DFT results

Q: What does rev-vdW-DF2 give for IBr3 (P-1) (at 3 GPa) (remark: doubtful)?
A: The reciprocal of the direction-averaged inverse hole effective mass is 1.846 m_0.

Task: estimate the optB88-vdW result for Ta<sub>5</sub>Sc (Cmmm) (at 1 GPa).
Answer: density of electronic states g(E) within roughly 0.2 eV on either side of the Fermi level 1.375 states/eV per atom and enthalpy relative to the Cm phase -92.13 meV per atom

Q: What does PET-OMAD-S (machine-learned potential) give for AlGa<sub>2</sub>B<sub>2</sub>P<sub>5</sub> (R3m) (+2% uniaxial strain along [0001])?
A: The strain energy is 4.351 meV per atom and the uniaxial stress (+ tensile, − compressive) is 4.156 GPa.

Q: What does HSE06+D3 give for C<sub>10</sub>H<sub>6</sub>Se<sub>2</sub> (P-1) (at 1.5 GPa)?
A: The computed band-gap energy is 2.85 eV.

Q: What does MS-PBEl give for C<sub>4</sub>H<sub>9</sub>Cl<sub>2</sub>F<sub>3</sub>O<sub>3</sub>PTeSb (P2<sub>1</sub>/c)?
A: The m<sub>e</sub>* is 1.33 m_0.

Q: What does r²SCAN give for NiCoW<sub>2</sub>Nb<sub>4</sub> (R-3m) (-1% biaxial strain in the (0001) plane)?
A: The average volume per atom is 15.7 A^3/atom.

Task: estimate the r²SCAN result for MoW<sub>2</sub>S<sub>4</sub>Se<sub>2</sub> (P-6m2).
Answer: computed band-gap energy 1.13 eV

Q: What does HSE06 give for rock-salt MgS (Fm-3m)?
A: The computed direct band gap is 4.871 eV and the E − E<sub>ZB</sub> is -22.45 meV per atom.

Task: estimate the r²SCAN result for CaCePd2As2 (P-3m1).
Answer: average volume per atom 20.9 A^3/atom

Task: estimate the r²SCAN result for Cu<sub>5</sub>Ta (C2/m).
Answer: average volume per atom 12.7 A^3/atom

Task: estimate the vdW-DF-C09 result for AlCuRu<sub>2</sub> (P4/mmm).
Answer: elastic tensor component C<sub>13</sub> 195.1 GPa, elastic tensor component C<sub>33</sub> 307.4 GPa, elastic tensor component C<sub>44</sub> 177.4 GPa, Hill-averaged Poisson ratio 0.292, isotropic aggregate V<sub>P</sub> 6.394 km s⁻¹ and v<sub>t</sub> (polycrystal) 3.466 km s⁻¹

Task: estimate the PBEsol result for RuCr<sub>3</sub>Ta<sub>2</sub> (R-3m).
Answer: density of electronic states g(E) within roughly 0.2 eV on either side of the Fermi level 1.453 states/eV per atom

Task: estimate the HSE06 result for GeSnSTe (R3m) (+1.8% shear strain between [11-20] and [0001]).
Answer: computed direct band gap 0.622 eV, strain energy 0.086 meV per atom and shearing stress 0.563 GPa

Q: What does LDA give for Sn3Ge5Se8 (Cm) (Cm order with 75% unlike pairs) (remark: doubtful: it includes the strain energy of another functional's geometry)?
A: The formation energy is -0.31 eV/atom.

Task: estimate the HSE06+BSE result for Sc<sub>2</sub>Ca<sub>2</sub>O<sub>5</sub> (P4/mmm).
Answer: n(589 nm) with excitonic effects 2.082

Task: estimate the HSE06 result for AuIr<sub>3</sub>Y<sub>4</sub> (P4/mmm) (at 1.5 GPa).
Answer: computed band-gap energy 0.00 eV